A selenium vacancy defect in chalcopyrite silver gallium selenide was studied in r²SCAN, against HSE06's band edges, where its donor depth below Ec equals 0.83 eV, its EA − EV equals 0.89 eV and its min(ET − EV, EC − ET) for the deepest defect level equals 0.57 eV.